formula; space group; case; functional; solution energy of Cu [eV]; enthalpy of solution of Cu at saturation [eV]; misfit volume of Cu [Å3]
alpha-ZrSi; Pnma, no. 62; dilute solid solution of copper; DFT (r2SCAN); -0.14; 0.06; 0.8